formula; space group; case; theory; remark; result
zinc blende GaAs; -; Ga–Se defect pair (Ga_As–Se_As), charge -1, atom: Se with 4 Ga at 2.51 to 2.65 Å, part of the defect; HSE06 ΔSCF on r²SCAN geometries; "such values missed their lab check, which had only other elements; one k-point can split like atoms by about 0.3 eV"; ΔEB(Se 3d) relative to Se_As (q = +1) -0.59 eV
gaseous TeH(NHtBu); -; name: (tert-butylamido)hydridotellurium; G0W0@ωB97X-D3(BJ)//ωB97X-D3(BJ); -; binding energy of occupied level 1, counted from the highest, with levels of like energy grouped 8.2 eV
hexagonal TaSi2; P6222; free-standing [2-1-10] nanowire (d = 1.07 nm), 30 atoms per repeat, as Ta10Si20; PBEsol on rescaled r²SCAN geometries; "partly reconstructed from the ideal cut; functionals differ widely on its moments"; g(EF), electronic density of states per atom at the Fermi level 0.665 states/(eV atom)
Mo in place of Si at the coincidence-lattice heterointerface of C54 TiSi2(001) and Si-terminated 3C-SiC(111); -; most stable site, one solute atom per 0.59 nm², matched at 3:7 surface cells, rotated by 10.7°, SiC strained by 1.6% and 1%, with a the shortest axis and c the longest; DFT (r2SCAN); an idealized interface, with no sites tried inside the SiC; "nearest Si neighbour distance from the Mo solute 2.41 Å; nearest Ti neighbour distance from the Mo solute 2.64 Å; Bader partial charge of the Mo impurity atom -0.03 e; Hirshfeld magnetic moment on the Mo solute atom 0.00 Bohr magnetons; Voronoi polyhedral volume of the Mo solute atom 14.1 Å³"